r²SCAN run on Ag₁₅CuAl₁₆Se₈S₂₄ (1-10) surface in P1 finished: surface energy = 0.57 J/m²
r²SCAN run on La₂Ni₄SnSb₃ (113) surface in P-4m2, no spin finished: surface energy = 1.06 J/m²